When WSe2 (2H, freestanding monolayer, 2% biaxial compression) with Mo in place of one W atom is calculated with rev-vdW-DF2 (remark: not checked against measurements), the E_form (neutral) relative to body-centered cubic Mo and W is -0.38 eV.